RPBE gives interstitial C next to a vacancy of La in Al2La in Fd-3m (remark: not checked against measurements; a host atom left its site as it relaxed) a formation energy relative to that of C's most stable site (extreme Al-rich limit, where a native defect costs no energy) of 0.00 eV, a formation energy relative to that of C's most stable site (extreme La-rich limit, where a native defect costs no energy) of 1.96 eV and a formation energy relative to that of C's most stable site (chemical potentials midway between their two extremes) of 0.81 eV.